Calculated properties

Crystal & Symmetry & Case & experiment & Method & Result \\
\hline
Dy3SnC & Pm-3m, No. 221 & (210) facet & - & DFT-r2SCAN & work function φ 3.1 eV \\
ZrSiPo & P4/nmm, No. 129 & - & - & rev-vdW-DF2 & E_f -0.6 eV/atom \\
HgCdTe2 & R3m, No. 160 & - & - & r2SCAN+rVV10 & E_f -0.3 eV/atom \\
phospham & P2_12_12_1, No. 19 & - & - & HSE06 with spin-orbit coupling & valley splitting at the valence band maximum (HSE06) 0.000 meV; proportion of Rashba-type spin texture at the CB edge calculated with HSE06 0.00 %; proportion of Rashba-type spin texture at the VB edge calculated with HSE06 0.00 % \\
In7GaSb8 & F-43m, No. 216 & (110) facet & - & r2SCAN+rVV10 & E_surf 0.6 J/m² \\
CaAl2Si2-type BaMg2As2 & P-3m1 & - & - & DFT-HSE06 & theoretical minimum vertical gap between the valence and conduction bands 2.16 eV \\
AgCuZnSnSe4 & I-4, No. 82 & - & - & DFT-r2SCAN & BTE-calculated LTC along the a axis at room temperature using r2SCAN 2.17 W/m·K; b-axis κ_l at room temperature obtained by solving the BTE with the r²SCAN functional 2.17 W/m·K; κ_ph ∥ c (300 K, BTE, r2SCAN) 2.14 W/m·K; phonon mean free path at 50% cumulative lattice thermal conductivity at room temperature (BTE, r2SCAN) 94.0 nm; average LTC at room temperature excluding isotope scattering, from r2SCAN Boltzmann transport calculations 2.18 W/m·K; four-phonon (4ph) share of scattering among the phonons responsible for heat transport at room temperature from the Peierls–Boltzmann equation in r2SCAN 26.3 % \\
pyrite-type MgSe2 & Pa-3, No. 205 & - & - & r2SCAN+rVV10 & BTE-calculated LTC along the a axis at room temperature using r2SCAN 7.39 W/m·K; b-axis κ_l at room temperature obtained by solving the BTE with the r²SCAN functional 7.39 W/m·K; κ_ph ∥ c (300 K, BTE, r2SCAN) 7.39 W/m·K; phonon mean free path at 50% cumulative lattice thermal conductivity at room temperature (BTE, r2SCAN) 42.0 nm; average LTC at room temperature excluding isotope scattering, from r2SCAN Boltzmann transport calculations 7.99 W/m·K; four-phonon (4ph) share of scattering among the phonons responsible for heat transport at room temperature from the Peierls–Boltzmann equation in r2SCAN 10.0 % \\
Bi2ScS4Br & P2_1/m, No. 11 & temperature: 300 & - & Boltzmann equation in r2SCAN+rVV10 & mean κ_lat at room temperature obtained by solving the phonon Boltzmann equation with r2SCAN force constants 1.27 W/m·K; r2SCAN+vdW average phonon linewidth-to-frequency ratio at room temperature 2.6 %; wave-like tunneling fraction of the lattice thermal conductivity at room temperature from r2SCAN with van der Waals corrections 15.9 % \\
thulium oxysulfide & P-3m1, No. 164 & (01-11) facet & - & DFT-r2SCAN & E_surf 0.9 J/m² \\
NaBeSb & P6_3/mmc, No. 194 & - & - & AMSET without the carriers' screening of phonons (r2SCAN's bands fitted to HSE06's, with spin-orbit coupling) & relative contribution of polar optical phonons to hole scattering in the pure crystal at 900 K 93 %; AMSET p-type PF_best/PF_worst at 900 K and the optimal doping for the best axis 3.0; maximum p-type power factor along the best axis at 900 K from AMSET 25.8 μW/(cm K²); AMSET electrical conductivity at 900 K for a hole concentration of 10¹⁹ cm⁻³ 38 S/cm; hole mobility at p = 10¹⁹ cm⁻³ and 900 K (AMSET) 23 cm²/Vs \\
Y6IrHg5 & Immm & - & - & DFT-r2SCAN & shear modulus 33 GPa; Young's modulus E 86 GPa \\
CrMnB3 & Cmcm, No. 63 & - & - & DFT-r2SCAN & compression modulus 233 GPa \\
NiCu3 & Pm-3m & - & - & DFT-r2SCAN & λ × mean-squared phonon energy 51.1 meV²; r2SCAN logarithmically averaged phonon energy ħω_log, with the spin-orbit coupling correction if any 18.3 meV \\
TlSn4Se8 & R-3m, No. 166 & (01-15) facet & - & r2SCAN+rVV10 & E_surf 0.3 J/m² \\
fluorite cadmium(II) fluoride & Fm-3m, No. 225 & - & band gap 8.0 eV (cubic fluorite) & DFT-HSE06 & theoretical E_gap 5.2 eV \\
KSi2O3N & P6_322, No. 182 & - & - & DFT-r2SCAN & density 2.71 g cm⁻³; signed distance to the hull of all other phases (positive above) 14 meV per atom; atomisation energy per atom 5.76 eV/atom \\
Cu2FeGeSe4 & Pmn2_1, No. 31 & - & Cu2FeGeSe4 (tetragonal, I-42m): density 5.47 g/cm³ (calculated from X-ray cell) & DFT-r2SCAN & density 5.46 g cm⁻³; signed distance to the hull of all other phases (positive above) 23 meV per atom; atomisation energy per atom 3.62 eV/atom \\
ScNb3C4 & Cmmm, No. 65 & - & - & DFT-r2SCAN & shear modulus 205 GPa; Young's modulus E 492 GPa \\
β-bismuth niobate & - & - & - & DFT-r2SCAN & electronic contribution to the dielectric constant from r2SCAN 5.76 \\
Al4SiO8 & C2/m, No. 12 & - & - & Boltzmann equation in r2SCAN & r2SCAN BTE coherent share of κ_lat at room temperature 1.99 %; anisotropy factor κ_lat(max)/κ_lat(min) at room temperature from the BTE with the r2SCAN meta-GGA 2.42; minimum over directions of the lattice thermal conductivity κ_l at room temperature from r2SCAN Boltzmann transport 17.15 W/m·K; mean fractional phonon linewidth at room temperature from r²SCAN Boltzmann transport calculations 1.02 %; r²SCAN-calculated mean κ_ph at room temperature 27.78 W/m·K \\
CNAS (Ca3Al3NbSi2O14) & - & (10-10) facet & - & DFT-r2SCAN & E_surf 1.1 J/m² \\
Sc4CS2 & Cmmm, No. 65 & - & - & DFT-r2SCAN & cell volume per atom 18 Å3/atom \\
Na2PdS2 & Cmc2_1, No. 36 & - & - & HSE06+D3 & net spin moment 0.0 Bohr magnetons per atom \\